Calculated properties

Within r²SCAN+rVV10, the Os(0001)/baddeleyite-structured HfO2(111) interface is found to have a spacing of 1.77 Å.
the NbIr3/β-Ga2O3(100) interface was studied in r²SCAN with HSE06 band edges (remark: this method failed its lab check), where its electron barrier equals 0.92 eV and its hole barrier equals 3.26 eV.
Within r²SCAN+rVV10 with HSE06 band edges, P21/c As2S3(010) on I-42d AgInS2(110) is found to have a valence offset (film less substrate) of -0.57 eV and a conduction offset (film less substrate) of 0.68 eV.
Within HSE06 with r²SCAN's spin-orbit shift, the MoxW1−xTe2 (x = 0.25)/HfSSe vdW heterojunction (remark: unreliable, as it has next to no gap) is found to have a theoretical lower sheet's gap of 1.411 eV and a theoretical upper sheet's gap of 1.223 eV.
Si0.7Mg0.3O1.7/SiGe was studied in dielectric-dependent PBE0 (remark: a learned potential made the glass; this method failed its lab check), where its theoretical insulator gap equals 8.444 eV.
CoGa on Ge(111) was studied in DFT-r2SCAN, where its interface energy equals 0.87 J/m².
a Fm-3m HfO2(110) (distorted by relaxation)/Fm-3m TiC(100) stack was studied in r²SCAN+rVV10 (remark: this method missed its lab check), where its static permittivity of the film's bulk crystal along the normal equals 31.9 and its electronic permittivity of the film's bulk crystal along the normal equals 4.93.
Within r²SCAN+rVV10, a P63/mmc Pt2Si3(0001)/P21/c La2SiO5(100) stack (remark: this method failed a lab check: work of separation) is found to have a work of separation of 1.44 J/m².